First-principles data

Crystal & Space group & Theory & Result \\
\hline
WC-type zirconium monosulfide & - & r2SCAN meta-GGA & transmittance of daylight through a film 10 nm thick 25 %; plasmonic quality −ε1/ε2 at 633 nm 0.00; reflectance at 633 nm 50 %; contrast of the reflectance between polarisations at 633 nm 9 points; mean ε2 of the transitions between bands from 800 to 2500 nm 15.1; mean absorption of a small sphere in water from 700 to 1350 nm 2.9 μm² per μm³ \\
NiAs-type titanium monoselenide & - & r2SCAN+D4 & transmittance of daylight through a film 10 nm thick 41 %; chroma C* 10; lightness L* 72; redness a* 2; yellowness b* 9; least plasma energy over polarisations 2.11 eV \\
Zr2PTe2 & #166 & r2SCAN+D4 & transmittance of daylight through a film 10 nm thick 30 %; width of the hyperbolic range of photon energy 0.26 eV; chroma C* 4; lightness L* 70; redness a* -3; yellowness b* 1 \\
ZrAsSe & #71 & r2SCAN meta-GGA & transmittance of daylight through a film 10 nm thick 31 %; plasmonic quality −ε1/ε2 at 633 nm 0.00; reflectance at 633 nm 45 %; contrast of the reflectance between polarisations at 633 nm 26 points \\
CaGeSi4 & #164 & r2SCAN meta-GGA & transmittance of daylight through a film 10 nm thick 29 %; plasmonic quality −ε1/ε2 at 250 nm 0.70; reflectance at 250 nm 63 %; contrast of the reflectance between polarisations at 250 nm 11 points \\
BiSb2Te3 & #164 & r2SCAN+rVV10 & transmittance of daylight through a film 10 nm thick 7 %; plasmonic quality −ε1/ε2 at 633 nm 0.00; reflectance at 633 nm 70 %; contrast of the reflectance between polarisations at 633 nm 2 points; mean ε2 of the transitions between bands from 800 to 2500 nm 28.1; mean absorption of a small sphere in water from 700 to 1350 nm 1.6 μm² per μm³ \\
Ba2TaO4 & Pnma & r2SCAN meta-GGA & transmittance of daylight through a film 10 nm thick 85 %; plasmonic quality −ε1/ε2 at 633 nm 0.00; reflectance at 633 nm 13 %; contrast of the reflectance between polarisations at 633 nm 1 points; mean ε2 of the transitions between bands from 800 to 2500 nm 1.7; mean absorption of a small sphere in water from 700 to 1350 nm 4.3 μm² per μm³ \\